At the B2GP-PLYP-D3(BJ)//ωB97X-D3(BJ) level, the gas-phase ion-pair formation e⁻ + IrCp(CO)(NMe3) → IrCp(NMe3)⁻ (rearranged) + CO⁺ + e⁻ (remark: not checked against measurements) shows a minimum energy thermochemically required for the reaction at 0 K of 16.87 eV.